Simulation summary

- amorphous indium-zinc oxide (1:3 In:Zn), O atom (bonded to 1 In and 3 Zn; 3.40 Å from the defect) at an O vacancy holding one H (charge -1; as H on metal; the missing O was bonded to 1 In and 3 Zn; nearest metals Zn at 1.9 Å, Zn at 2.1 Å, Zn at 2.1 Å, In at 2.2 Å and Zn at 3.1 Å): DFT (r2SCAN) (remark: such values missed their lab check; a learned potential made the glass; it may ionize in a larger cell; metals trap two of the electrons, and in HSE06 such forms are almost never as stable as charge +1; the sign means little, as η is near 1) nuclear quadrupole coupling constant C_Q of ¹⁷O 2.01 MHz, ηQ 0.90
- amorphous indium-gallium oxide (3:1 In:Ga), O atom (bonded to 3 In and 1 Ga at 1.98 to 2.37 Å), defect-free, quenched sample 6: r²SCAN with semicore states (remark: such values missed their lab check; a learned potential made the glass; the sign means little, as η is near 1) nuclear quadrupole coupling constant C_Q of ¹⁷O -2.33 MHz